Simulation summary

HSE06@PBE gives BaPbHf2O6 in P4/mmm a calculated bandgap of 4.9 eV.

PET-OMat-S (machine-learned potential) predicts that NbW2CrAsP in P4mm (1 + 1 superlattice) has a C44 of 91.19 GPa and a highest zone-center phonon frequency of the computed cell of 318.6 cm⁻¹.